Calculated properties

Calculations on Li5Y3 in Amm2 with HSE (remark: doubtful) yield a density of states within about 0.4 eV of the Fermi level of 0.845 states/eV per atom, a shear modulus (Hill average) of 12.30 GPa, a Young's modulus (Hill average) of 31.59 GPa, a highest zone-centre vibration of the computed cell of 343.6 cm⁻¹, a Poisson's ratio (Hill average) of 0.284 and a longitudinal speed of sound in a polycrystal of 4.079 km/s.

Calculations on a Cr dopant on a Fe site (CrFe) in Fe3MnSi4 in R3 (substituted fraction x = 1/12) with GGA-PBEsol yield a substitution energy of 0.61 eV.

With r2SCAN+rVV10, we obtain for a neutral F interstitial (F_i) in Ag2BaF8Zn in P-1 (cell size N_atoms = 36) a density of states within about 0.4 eV of the Fermi level of 0.383 states/eV per atom.

Calculations on a NbO4V(010) slab in Cmm2 (film thickness 10.0 Å) with GGA-PBEsol yield a work function of 4.77 eV.